DFT results

Crystal & Case & Theory & Remark & net Mo deposition per ALD cycle at 300 °C [atoms/nm²] & net Mo deposition per ALD cycle at 400 °C [atoms/nm²] \\
\hline
thermal atomic layer deposition of molybdenum on Mo(110) from sequential pulses of bis(toluene)molybdenum and H₂ & doses: 10 Pa for 2 s then 100 Pa for 10 s, with 5 s purges & a mean-field microkinetic model on r²SCAN+rVV10//rev-vdW-DF2 (worse than guessing on published processes) & this model missed its lab check; the model has no sink for the precursor's carbon, so any that stays limits growth; no growth of Mo, with solid MoC favoured; that may be false, as this functional puts deposition too far uphill & 0.00 & 0.014 \\